When the band of the bend of CH bonded to two C and Ir (mixed with the twist of CH2 bonded to two C; the 3rd highest in wavenumber of 8 such; one mode per cell) at the reacting site after the step O-H* + Ir(EtCp)(cod) → O-Ir(cod)* + EtCpH (cod = 1,5-cyclooctadiene) on α-cristobalite SiO2(101) surface with 4.9 single silanol groups per nm² (1.6 nm² surface cell) is calculated with PBEsol (remark: not checked against measurements; another conformer than in r2SCAN+rVV10; the product may have lower forms; rough, from few k-points), the in-plane infrared intensity Ix + Iy per cell is 3.7 km/mol.